Calculated properties

Formula; Symmetry; Method; Result
ScPS; No. 62; DFT (r2SCAN); ρ × λ (worst axis) 589 ×10⁻¹⁶ Ω m²
InRhO₃ perovskite; -; r2SCAN with spin–orbit coupling; bandgap (r2SCAN, SOC included) 0.91 eV
Hf₆NbSn₂; No. 189; DFT (r2SCAN); "second-order elastic constant C11 187 GPa; second-order elastic constant C12 82.4 GPa; second-order elastic constant C13 92.6 GPa; second-order elastic constant C33 121 GPa; second-order elastic constant C44 76.2 GPa"
RhSbP; P21/c; DFT (r2SCAN); bulk modulus 143 GPa
Na₂ZnPtO₄; No. 10; r2SCAN shifted to the HSE06 gap; "energy at which direct absorption first reaches 1 per micrometre 3.33 eV; calculated blueshift of the absorption onset from the bandgap 0.72 eV; energy at which direct absorption first reaches 10 per micrometre 4.48 eV; α_direct at λ = 589 nm 0.00 per μm; theoretical maximum power conversion efficiency of a 0.5 μm thick solar cell from direct absorption 1.4 %"
ZnNi₃O₇; No. 148; r2SCAN+U; "pressure derivative of the band gap 8.1 meV/GPa; calculated hydrostatic deformation potential of the gap (dE_g/dlnV) -0.85 eV; calculated dE_g^dir/d ln V -1.26 eV; bulk modulus 105 GPa"
Mg₂Al; No. 12; DFT (r2SCAN); "unscreened Drude plasma energy 7.90 eV; smallest eigenvalue of the unscreened plasma frequency tensor 7.54 eV; lowest plasmon frequency 12.46 eV; plasmonic figure of merit −ε′/ε″ at 633 nm 2.4; solar absorptance of an opaque sample 11 %; luminous transmittance of a 10 nm thick film 17 %"
Mg₂In₉Sn; No. 123; DFT (r2SCAN); "optical absorption per unit volume of a small spherical particle in water between 400 and 700 nm 3.4 μm²/μm³; optical absorption per unit volume of a small spherical particle in water between 700 and 1350 nm 0.86 μm²/μm³"
La(CN₂)F; No. 63; DFT (r2SCAN); "principal EFG component Vzz at the N site 1.00 ×10²¹ V/m²; η of the EFG at N 0.82; magnitude of CQ(N) 0.496 MHz; highest ν_NQR(N) 0.473 MHz; principal EFG component Vzz at the F site -4.37 ×10²¹ V/m²; η of the EFG at F 0.53"
ZnSc₆Se₅; No. 12; DFT (r2SCAN); calculated band gap 0.00 eV
CsK2ZnH5; I4/mcm; DFT (r2SCAN); "H 1s orbital occupancy per atom 1.6; occupied H 1s band centre relative to the VBM -1.81 eV"
Sr2Rh3CuSn4; P-4m2; DFT (r2SCAN); DOS at EF 0.54 per eV per atom
Sr2RhPt3As4; P-4m2; DFT (r2SCAN); "principal EFG component Vzz at the Sr site 0.16 ×10²¹ V/m²; η of the EFG at Sr 0.27; magnitude of CQ(Sr) 1.20 MHz; highest ν_NQR(Sr) 0.198 MHz; principal EFG component Vzz at the Rh site 1.20 ×10²¹ V/m²; η of the EFG at Rh 0.00"
In₃HfF₉; No. 9; r2SCAN shifted to the HSE06 gap; "principal refractive index at 589 nm (axis inclined 39° to c) 1.65; refractive index at 589 nm for light polarized at 21° to a 1.83; RI at 589 nm (along b) 2.01"
YCo₅Ga₇; No. 44; DFT (r2SCAN); "mean Bader atomic volume of yttrium 14.4 Å³; mean Bader atomic volume of cobalt 12.9 Å³; mean Bader atomic volume of gallium 14.6 Å³"
CaPtCd₂; No. 62; DFT (r2SCAN); "width of the photon-energy range with hyperbolic dispersion 0.00 eV; average imaginary part of the interband relative permittivity (800–2500 nm) 38"
CaMg2Au; Cmcm; DFT (r2SCAN); "position of the reflectivity dip 510 nm; R at the reflectance dip 60 %"
Sr₂Mg₁₇; No. 194; DFT (r2SCAN); "absorptive part of the interband relative permittivity at 3 eV 3.7; absorptive part of the interband relative permittivity at 5 eV 0.86"
ScPdPtSn; F-43m; DFT (r2SCAN); "Pd–Sn nearest-neighbor distance 2.84 Å; Sc–Pd nearest-neighbor distance 2.84 Å; Sc–Pt nearest-neighbor distance 2.84 Å"
C12H10HgSe2; P21/c; r2SCAN+rVV10; "C–H nearest-neighbor distance 1.08 Å; smallest carbon–carbon separation d_min 1.39 Å; C–Se nearest-neighbor distance 1.92 Å; Hg–Se nearest-neighbor distance 2.52 Å"
Tm-123 (Ba₂TmCu₃O₇); -; DFT (r2SCAN); "mean Bader atomic volume of barium 21.7 Å³; mean Bader atomic volume of thulium 11.7 Å³; mean Bader atomic volume of copper 10.3 Å³; mean Bader atomic volume of oxygen 12.0 Å³"
CsRb₆KO; No. 1; DFT (r2SCAN); "O 2p orbital occupancy per atom 5.4; O 2p-band center vs. EF (occupied states) -2.01 eV"
ordered CaIn₀.₅Ga₀.₅N; No. 99; DFT (r2SCAN); "rigidity modulus 54.1 GPa; modulus of elasticity in tension 133 GPa; Poisson's ratio (μ) 0.23; ρ 4.76 g cm⁻³; bulk modulus 79.3 GPa; universal anisotropy 0.20"
Tb₂Co₃Si₅; No. 72; DFT (r2SCAN); "total magnetization excluding 4f moments 0.62 μB per formula unit; non-4f contribution to the magnetisation 0.049 T; percent spin polarization at the Fermi level excluding 4f moments -8"
NiS₆F₂; No. 12; r2SCAN+rVV10; second-order elastic constant C46 7.0 GPa
Ti₂ZnC; No. 166; DFT (r2SCAN); "colour parameter L* 72; CIE a* 6; yellowness (b*) -4; CIELAB chroma C* 7"
YIr₂O₆; No. 162; DFT (r2SCAN); atomic volume 12.5 Å³/atom
In₂WO₆; No. 136; hybrid DFT (HSE06); calculated band gap 3.07 eV
Hf3SnC2; P63/mmc; hybrid DFT (HSE06); calculated band gap 0.00 eV
Ni₉Ga₂Te; No. 123; DFT (r2SCAN); heat of formation -0.16 eV atom⁻¹
Fe₂Se₃; No. 12; DFT (r2SCAN); "d ln μ/d ln V of the magnetic moment μ 0.60; bulk modulus 50.3 GPa"
RbMnF4; P21/c; r2SCAN+U; second-order elastic constant C46 -3.8 GPa